{"compound": "In0.9375Al0.0625As/In0.25Al0.75As0.4375Sb0.5625 on GaSb(001)", "method": "HSE06 + spin-orbit coupling", "electron barrier from the first layer into the second [eV]": 1.131, "hole barrier from the first layer into the second [eV]": -0.120, "calculated first layer's gap [eV]": 0.359, "calculated second layer's gap [eV]": 1.371}
{"compound": "In0.5Ga0.5Sb/Al0.5625Ga0.4375As0.125Sb0.875 on AlSb(001)", "method": "HSE06 + spin-orbit coupling", "electron barrier from the first layer into the second [eV]": 0.466, "hole barrier from the first layer into the second [eV]": 0.370, "calculated first layer's gap [eV]": 0.309, "calculated second layer's gap [eV]": 1.144}
{"compound": "Ti3Rh5/Ge(110) interface", "method": "r²SCAN", "interface energy [J/m²]": 0.49}
{"compound": "BaTe2(112) [I4/mcm]/ZnSe(110) [F-43m] interface", "method": "r2SCAN+rVV10 with HSE06 band edges", "valence offset (film less substrate) [eV]": 1.17, "conduction offset (film less substrate) [eV]": -0.10}
{"compound": "Cu(100) [Fm-3m] covered by AlN(10-10) [P63mc]", "method": "r2SCAN+rVV10", "remark": "an idealized interface; this method failed its lab check", "inverse interface capacitance with frozen ions [m²/F]": -1.7, "added equivalent oxide thickness with frozen ions [Å]": -0.6}
{"compound": "Pm-3m BaZrO3(110) on Pnma LaYO3(100)", "method": "r2SCAN+rVV10", "work of separation [J/m²]": 2.73, "shortest distance across [Å]": 2.11, "interface dipole [eV]": 0.42}
{"compound": "Ti(10-11) [P63/mmc] covered by BiOCl(001) [P4/nmm]", "method": "r2SCAN+rVV10", "remark": "an idealized interface; this method failed its lab check", "inverse interface capacitance with frozen ions [m²/F]": 0.7, "added equivalent oxide thickness with frozen ions [Å]": 0.2}
{"compound": "F-43m LuNiSb(110) on F-43m GaP(110)", "method": "r2SCAN+rVV10 with HSE06 band edges", "valence offset (film less substrate) [eV]": 1.00, "conduction offset (film less substrate) [eV]": -0.87}
{"compound": "AgScSe2(10-12) [P-3m1] covered by Nb2C(100) [Pnma]", "method": "r2SCAN+rVV10", "remark": "this method failed a lab check: work of separation", "work of separation [J/m²]": 2.08}
{"compound": "Fm-3m Co2FeGa(100) on Fd-3m MgIn2S4(100)", "method": "r2SCAN+rVV10", "shortest distance across [Å]": 2.15, "interface dipole [eV]": -1.74}
{"compound": "Ta2N(10-10) [P-31m] on top of ZnS(110) [F-43m]", "method": "r2SCAN+rVV10 with HSE06 band edges", "remark": "this method failed a lab check: a barrier's change between two metals on one substrate", "electron barrier [eV]": 0.97, "hole barrier [eV]": 2.43}
{"compound": "CdSnP2(100) [I-42d]/CuAlTe2(001) [I-42d] interface, lattice match 2", "method": "HSE06", "remark": "not checked against measurements", "valence offset (film less substrate) [eV]": -0.75, "conduction offset (film less substrate) [eV]": -1.65}
{"compound": "Ta3N5(001) [Cmcm] covered by Pd3B(010) [Pnma]", "method": "r2SCAN+rVV10", "remark": "this method failed a lab check: work of separation", "work of separation [J/m²]": 1.96}
{"compound": "La2O3(0001) [P-3m1] covered by MoTe2(0001) [P63/mmc]", "method": "r2SCAN+rVV10", "work of separation [J/m²]": 0.37, "shortest distance across [Å]": 3.33, "interface dipole [eV]": 0.02}
{"compound": "Fm-3m ThGe(100) on P2/c MgWO4(010)", "method": "r2SCAN+rVV10", "remark": "this method failed a lab check: work of separation", "work of separation [J/m²]": 0.64}
{"compound": "Rh(001)–CaWO4(001) (scheelite structure) interface", "method": "r2SCAN+rVV10", "spacing [Å]": 1.96}